Simulation summary

## aluminum orthotantalate (AlTaO4) (Cmcm)
SevenNet-l3i5 (machine-learned potential) results
polycrystalline shear modulus in the Voigt-Reuss-Hill approximation: 42.82 GPa
VRH Young's modulus: 111.1 GPa
ν (Hill average): 0.297
polycrystalline P-wave velocity: 4.916 km s⁻¹
polycrystalline shear wave velocity: 2.640 km s⁻¹
ΘD (elastic): 380.8 K

## Cu2Se2TeTi (Imm2), biaxially strained by +3% in the (001) plane, cell otherwise fixed
PBEsol results
calculated direct gap Eg,dir: 0.498 eV